Calculated properties

compound  space group  functional  result
ordered CdSe<sub>0.25</sub>S<sub>0.75</sub>  R3m  r2SCAN+rVV10  electron mass m* in the basal (ab) plane 0.14 m0; electron effective mass along the c axis 0.15 m0
Sr3Ca3As4P2  P-62m  r2SCAN+rVV10  electron mass m* in the basal (ab) plane 1.6 m0; electron effective mass along the c axis 0.091 m0
Cs2Li2FeO4  P-1  r2SCAN+U  electron effective mass m<sub>e</sub>* at 5° from a 13 m0; effective mass m<sub>n</sub>* for electrons 9° away from [01−1] 27 m0
Ba<sub>2</sub>MnTe<sub>3</sub>  Cmcm  r2SCAN+rVV10  conduction-band effective mass along a 0.36 m0; electron effective mass along b 0.63 m0; electron effective mass along the c axis 0.71 m0